With DFT (r2SCAN), we obtain for the (101̄0) face of AlC₃V₄ MAX phase a work function φ of 4.24 eV.
With PBEsol+DMFT at 600 K, we obtain for ordered Mg₀.₅Cd₀.₅Fe₂O₄ (space group R3m, #160) (double counting: following, bands: pbesol, kelvin: 600) a proportion of the DMFT states at the poorer bandgap edge belonging to one kind of magnetic ion of 43 %.